Relaxed structures from a DFT study of OH adsorbed on Mo(321) precovered with 6.3 Br per nm²

They can include metastable forms and reference structures, such as a clean host or a free molecule. Learned potentials proposed many of the starting structures, and made any amorphous part.

A slab (Br7HMo66O), relaxed in rev-vdW-DF2 with the first 30 atoms held:
75
Lattice="9.9571 0 0 -1.9914 11.1768 0 0 0 25" pbc="T T F"
Mo 0 0 6
Mo 7.966 1.863 6
Mo 5.974 3.726 6
Mo 3.983 5.588 6
Mo 1.991 7.451 6
Mo 0 9.314 6
Mo 2.987 0.532 6.841
Mo 0.996 2.395 6.841
Mo 8.961 4.258 6.841
Mo 6.97 6.121 6.841
Mo 4.978 7.983 6.841
Mo 2.987 9.846 6.841
Mo 5.974 1.065 7.683
Mo 3.983 2.927 7.683
Mo 1.991 4.79 7.683
Mo 0 6.653 7.683
Mo 7.966 8.516 7.683
Mo 5.974 10.379 7.683
Mo 8.961 1.597 8.525
Mo 6.97 3.46 8.525
Mo 4.978 5.322 8.525
Mo 2.987 7.185 8.525
Mo 0.996 9.048 8.525
Mo -0.996 10.911 8.525
Mo 3.983 0.266 9.366
Mo 1.991 2.129 9.366
Mo 0 3.992 9.366
Mo 7.966 5.854 9.366
Mo 5.974 7.717 9.366
Mo 3.983 9.58 9.366
Mo 6.995 0.806 10.229
Mo 5.006 2.663 10.216
Mo 3.002 4.519 10.228
Mo 1.015 6.395 10.203
Mo -0.987 8.265 10.221
Mo 6.986 10.115 10.21
Mo 4.004 6.896 11.026
Mo 0.053 1.314 11.065
Mo 8.012 3.189 11.071
Mo 6.009 5.035 11.058
Mo 2.018 8.767 11.062
Mo 0.028 10.636 11.075
Mo 6.958 7.46 11.844
Mo 3.014 11.167 11.845
Mo 3.024 1.839 11.908
Mo 1.018 3.762 11.878
Mo -0.99 5.591 11.878
Mo 4.992 9.304 11.909
Mo 7.987 0.5 12.723
Mo 3.987 4.223 12.747
Mo -0.001 7.906 12.708
Mo 6.002 2.33 12.781
Mo 1.971 6.077 12.781
Mo 7.954 9.784 12.804
Mo 1.01 1.241 13.5
Mo 9.002 2.933 13.474
Mo 7.015 4.902 13.489
Mo 4.981 6.646 13.482
Mo 2.982 8.491 13.451
Mo 0.998 10.358 13.575
Mo 4.04 1.508 14.27
Mo 7.9 7.124 14.325
Mo 5.947 9.035 14.29
Mo 3.887 10.884 14.303
Mo 2.027 3.445 14.403
Mo 0.052 5.375 14.387
Br -1.056 10.57 15.28
Br 7.118 3.095 15.356
Br 2.232 9.315 15.836
O 1.024 4.388 15.924
Br 5.713 7.013 16.049
Br 5.553 10.694 16.314
Br -0.58 6.924 16.436
Br 3.485 2.619 16.493
H 1.443 4.864 16.664

A slab (Br7HMo66O), relaxed in rev-vdW-DF2 with the first 30 atoms held:
75
Lattice="9.9571 0 0 -1.9914 11.1768 0 0 0 25" pbc="T T F"
Mo 0 0 6
Mo 7.966 1.863 6
Mo 5.974 3.726 6
Mo 3.983 5.588 6
Mo 1.991 7.451 6
Mo 0 9.314 6
Mo 2.987 0.532 6.841
Mo 0.996 2.395 6.841
Mo 8.961 4.258 6.841
Mo 6.97 6.121 6.841
Mo 4.978 7.983 6.841
Mo 2.987 9.846 6.841
Mo 5.974 1.065 7.683
Mo 3.983 2.927 7.683
Mo 1.991 4.79 7.683
Mo 0 6.653 7.683
Mo 7.966 8.516 7.683
Mo 5.974 10.379 7.683
Mo 8.961 1.597 8.525
Mo 6.97 3.46 8.525
Mo 4.978 5.322 8.525
Mo 2.987 7.185 8.525
Mo 0.996 9.048 8.525
Mo -0.996 10.911 8.525
Mo 3.983 0.266 9.366
Mo 1.991 2.129 9.366
Mo 0 3.992 9.366
Mo 7.966 5.854 9.366
Mo 5.974 7.717 9.366
Mo 3.983 9.58 9.366
Mo 6.982 0.809 10.232
Mo 4.999 2.665 10.214
Mo 3.002 4.538 10.212
Mo 1.018 6.395 10.203
Mo -0.983 8.259 10.231
Mo 6.993 10.114 10.213
Mo 0.034 1.3 11.062
Mo 7.998 3.177 11.071
Mo 6.018 5.036 11.055
Mo 4.022 6.905 11.074
Mo 2.041 8.763 11.064
Mo 0.038 10.625 11.072
Mo 1.01 3.725 11.802
Mo 4.995 0.031 11.878
Mo 2.993 1.859 11.885
Mo -0.973 5.578 11.896
Mo 6.988 7.469 11.872
Mo 5 9.309 11.905
Mo 7.974 0.452 12.72
Mo 3.976 4.177 12.718
Mo 0.011 7.915 12.717
Mo 5.949 2.338 12.825
Mo 1.998 6.057 12.774
Mo 7.96 9.765 12.829
Mo 0.998 1.21 13.492
Mo 8.97 2.895 13.481
Mo 6.957 4.931 13.486
Mo 4.994 6.625 13.473
Mo 2.984 8.675 13.513
Mo 1.008 10.358 13.464
Mo 0.044 5.204 14.237
Mo 1.974 3.453 14.305
Mo 3.945 1.586 14.382
Mo 7.925 7.121 14.38
Mo 5.977 9.026 14.35
Mo 3.936 10.88 14.38
Br 3.005 6.776 15.271
Br -0.855 10.519 15.329
Br 7.05 3.133 15.351
O 4.79 0.472 15.92
Br 5.708 10.788 16.291
Br -0.381 6.445 16.396
Br 3.118 3.044 16.526
Br 6.352 7.458 16.452
H 5.18 0.904 16.704

A slab (Br7HMo66O), relaxed in rev-vdW-DF2 with the first 30 atoms held:
75
Lattice="9.9571 0 0 -1.9914 11.1768 0 0 0 25" pbc="T T F"
Mo 0 0 6
Mo 7.966 1.863 6
Mo 5.974 3.726 6
Mo 3.983 5.588 6
Mo 1.991 7.451 6
Mo 0 9.314 6
Mo 2.987 0.532 6.841
Mo 0.996 2.395 6.841
Mo 8.961 4.258 6.841
Mo 6.97 6.121 6.841
Mo 4.978 7.983 6.841
Mo 2.987 9.846 6.841
Mo 5.974 1.065 7.683
Mo 3.983 2.927 7.683
Mo 1.991 4.79 7.683
Mo 0 6.653 7.683
Mo 7.966 8.516 7.683
Mo 5.974 10.379 7.683
Mo 8.961 1.597 8.525
Mo 6.97 3.46 8.525
Mo 4.978 5.322 8.525
Mo 2.987 7.185 8.525
Mo 0.996 9.048 8.525
Mo -0.996 10.911 8.525
Mo 3.983 0.266 9.366
Mo 1.991 2.129 9.366
Mo 0 3.992 9.366
Mo 7.966 5.854 9.366
Mo 5.974 7.717 9.366
Mo 3.983 9.58 9.366
Mo 6.993 0.805 10.23
Mo 5.005 2.658 10.21
Mo 3.006 4.513 10.222
Mo 1.018 6.392 10.203
Mo -0.982 8.259 10.224
Mo 6.985 10.111 10.209
Mo 4.009 6.898 11.027
Mo 0.044 1.313 11.067
Mo 8.005 3.175 11.071
Mo 6.01 5.036 11.061
Mo 2.025 8.768 11.066
Mo 0.033 10.639 11.063
Mo 3.044 1.836 11.901
Mo 1.018 3.733 11.861
Mo -0.979 5.564 11.903
Mo 6.968 7.461 11.854
Mo 4.996 9.3 11.91
Mo 3.018 11.167 11.861
Mo 8.008 0.512 12.732
Mo 4.012 4.226 12.733
Mo 0.018 7.925 12.698
Mo 6.009 2.331 12.785
Mo 1.993 6.066 12.771
Mo 7.964 9.78 12.801
Mo 1.035 1.173 13.471
Mo 6.989 4.902 13.481
Mo 4.988 6.658 13.5
Mo 2.995 8.478 13.461
Mo 8.965 2.891 13.568
Mo 1.005 10.354 13.58
Mo 4.011 1.557 14.291
Mo 2.038 3.383 14.312
Mo -0.009 5.373 14.262
Mo 5.96 9.036 14.29
Mo 3.893 10.886 14.295
Mo 7.935 7.123 14.355
Br -1.044 10.544 15.301
Br 6.919 3.095 15.354
O 0.209 3.643 15.452
Br 2.243 9.339 15.833
Br 5.754 7.031 16.064
Br 5.566 10.706 16.309
H 0.03 3.57 16.411
Br 3.261 2.638 16.529
Br -0.504 6.71 16.452

A slab (Br7HMo66O), relaxed in rev-vdW-DF2 with the first 30 atoms held:
75
Lattice="9.9571 0 0 -1.9914 11.1768 0 0 0 25" pbc="T T F"
Mo 0 0 6
Mo 7.966 1.863 6
Mo 5.974 3.726 6
Mo 3.983 5.588 6
Mo 1.991 7.451 6
Mo 0 9.314 6
Mo 2.987 0.532 6.841
Mo 0.996 2.395 6.841
Mo 8.961 4.258 6.841
Mo 6.97 6.121 6.841
Mo 4.978 7.983 6.841
Mo 2.987 9.846 6.841
Mo 5.974 1.065 7.683
Mo 3.983 2.927 7.683
Mo 1.991 4.79 7.683
Mo 0 6.653 7.683
Mo 7.966 8.516 7.683
Mo 5.974 10.379 7.683
Mo 8.961 1.597 8.525
Mo 6.97 3.46 8.525
Mo 4.978 5.322 8.525
Mo 2.987 7.185 8.525
Mo 0.996 9.048 8.525
Mo -0.996 10.911 8.525
Mo 3.983 0.266 9.366
Mo 1.991 2.129 9.366
Mo 0 3.992 9.366
Mo 7.966 5.854 9.366
Mo 5.974 7.717 9.366
Mo 3.983 9.58 9.366
Mo 6.989 0.79 10.228
Mo 4.997 2.667 10.212
Mo 3.003 4.533 10.204
Mo 1.015 6.406 10.201
Mo -0.978 8.262 10.232
Mo 6.995 10.11 10.22
Mo 6.008 5.048 11.047
Mo 4.011 6.903 11.019
Mo 0.034 1.304 11.063
Mo 8.004 3.178 11.066
Mo 2.035 8.786 11.08
Mo 0.036 10.641 11.09
Mo 1.002 3.743 11.811
Mo 4.991 0.016 11.904
Mo 2.988 1.86 11.88
Mo -0.981 5.575 11.9
Mo 6.972 7.445 11.859
Mo 5.009 9.307 11.915
Mo 5.949 2.353 12.726
Mo 3.98 4.22 12.724
Mo 2.003 6.098 12.744
Mo 0.02 7.932 12.712
Mo 7.959 0.504 12.763
Mo 7.971 9.777 12.818
Mo 1.021 1.245 13.49
Mo 8.973 2.911 13.495
Mo 6.983 4.833 13.505
Mo 4.999 6.637 13.479
Mo 3.03 8.508 13.46
Mo 1.058 10.406 13.604
Mo 0.066 5.281 14.25
Mo 1.998 3.532 14.302
Mo 7.924 7.129 14.322
Mo 5.981 8.983 14.313
Mo 3.993 1.671 14.38
Mo 4.002 10.961 14.384
Br -1.005 10.59 15.288
Br 7.595 3.427 15.717
Br 2.194 9.209 15.807
O 5.271 1.065 15.854
Br 5.751 6.922 16.041
H 5.913 1.732 16.19
Br -0.456 6.651 16.37
Br 5.704 10.508 16.371
Br 3.023 3.05 16.542
